Computed values

| Compound | Symmetry | Case | lab value | Theory | Remark | Result |
|---|---|---|---|---|---|---|
| Cd2 Hg1 S3 | P3m1 | - | - | GGA-PBE | - | unit-cell parameter a 4.206 Å; lattice constant c 10.29 Å |
| lithium aluminum oxide (LiAlO2) | P4_12_12 | neutral point defect Al_i, 32-atom supercell | - | GGA-PBE | - | calculated maximum bandgap in the neighbourhood of the Fermi energy 1.690 eV; calculated occupied-unoccupied gap 0.440 eV |
| Ag2 Co1 Cu4 Ni1 | Pm | - | - | r2SCAN meta-GGA | - | crystal density 9.439 g/cm^3; average distance from each atom to its closest neighbor 2.536 Å; average distance d_avg from Co to the 12 nearest atoms 2.638 Å; average distance d_avg from Ni to the 12 nearest atoms 2.632 Å |
| Ti3CN2 | I4/mmm | - | - | GGA-PBEsol | - | unit-cell parameter a 2.991 Å; lattice constant c 12.74 Å; crystal density 5.353 g/cm^3; average distance from each atom to its closest neighbor 2.108 Å; separation of the closest pair of atoms 2.102 Å |
| Nb1 S2 Sn1 | P6_3/mmc | neutral point defect V_Nb, 32-site supercell, all Δμ = 0 relative to the elemental phases | - | GGA-PBEsol | doubtful: it includes the strain energy of another functional's geometry | formation enthalpy 5.53 eV |
| C2 Hf1 Ta1 | P4/mmm | - | - | PET-MAD-S 1.6 (machine-learned potential) | - | second-order elastic constant C44 118.9 GPa; ν (Hill average) 0.230 |
| Mo3 Re1 Te8 | Pmm2 | point defect Sb_Te (site 4 of 4), x_Sb = 3.12% | - | GGA-PBE | - | mean density of states in a window of roughly ±0.4 eV centred on E_F 0.300 states/eV per atom |
| Mo1 N2 Ru1 | P6_3/mmc | (11-20) face, 5.8 Å thick film | - | GGA-PBE | - | mean density of states in a window of roughly ±0.2 eV centred on E_F 0.627 states/eV per atom |
| iron diarsenide (FeAs2) | Pnnm | (010) face, 17.6 Å thick film | - | HSE06 hybrid DFT | doubtful: the step to a band edge, which was taken from another method's bands, may not hold here | E_vac − E_CBM 4.72 eV |
| ordered WGe0.5Si1.5 | Cmmm | - | - | DFT-LDA | doubtful: it includes the strain energy of another functional's geometry | formation energy from the elements -0.30 eV atom⁻¹ |
| Hf1 N4 Ti2 Zr1 | C2/m | neutral point defect V_Hf, 32-site supercell, all Δμ = 0 relative to the elemental phases | - | r2SCAN meta-GGA | - | formation enthalpy 2.08 eV |
| AlNbO4 | Pnc2 | - | - | MACE-MPA-0+D3(BJ) (machine-learned potential) | - | formation energy from the elements -2.92 eV atom⁻¹ |
| MgCdZnTe3 | P3m1 | - | - | GGA-PBE | - | unit-cell parameter a 4.544 Å; lattice constant c 11.20 Å; crystal density 4.851 g/cm^3; average distance from each atom to its closest neighbor 2.759 Å; separation of the closest pair of atoms 2.685 Å |
| Bi2Sb2SeTe5 | Cm | - | - | GGA-PBEsol | - | modulus of rigidity (Hill average) 20.89 GPa; VRH-averaged elastic modulus E 51.74 GPa |
| wurtzite gallium antimonide | - | (11-20) face, 6.6 Å thick film | GaSb (zincblende, F-43m): electron affinity = 4.03 eV (300 K) | GGA-PBE | - | E_vac − E_CBM 4.36 eV |
| ZIS (ZnIn2S4) | I-4 | - | ZnIn2S4 (phase not stated): band gap = 2.2 eV | r2SCAN0 | - | calculated maximum bandgap in the neighbourhood of the Fermi energy 3.644 eV; calculated occupied-unoccupied gap 3.644 eV |